Computed values

According to PBE, Cs2MgH2F2 (space group I4/mmm) (-1.5% uniaxial strain along [001]) has a computed minimum direct band gap of 3.899 eV.

At the rev-vdW-DF2 level, rhombohedral ScHO2 (space group R-3m) shows a computed minimum direct band gap of 4.367 eV.